HSE gives Li2MnSiS4 [I-4] an energy of formation of -1.20 eV per atom.
r²SCAN predicts that Na₄WO₅ [P1̄] has an energy of formation of -2.18 eV per atom.
r²SCAN predicts that Ba₃N₂ [R3̄c] has an energy of formation of -0.50 eV per atom. Measurements on Ba3N2 (phase not stated) find a formation enthalpy of -373 kJ/mol (298 K).
r2SCAN+rVV10 predicts that Ag₂CdSnTe₄ [I4̄] has an energy of formation of -0.23 eV per atom.
r²SCAN gives CaSiP2 [I-42d] an energy of formation of -0.80 eV per atom.
r²SCAN gives Li₆O(AsO₄)Cl [F4̄3m] an energy of formation of -2.04 eV per atom.
r²SCAN gives Sc₄CoNi₂ [R3̄m] an energy of formation of -0.32 eV per atom.
r²SCAN gives Zr₂PbC [P6₃/mmc] an energy of formation of -0.79 eV per atom.
r²SCAN gives Ti₃Nb₂MoB₄ [Amm2] an energy of formation of -0.70 eV per atom.
r2SCAN+rVV10 gives Rb₂CrF₅ [Pnma] an energy of formation of -3.20 eV per atom.
r²SCAN gives CsCu₂Sb₂ [C2/m] (spin polarization neglected) an energy of formation of -0.24 eV per atom.
r²SCAN gives pyrochlore Er₂V₂O₇ an energy of formation of -3.29 eV per atom.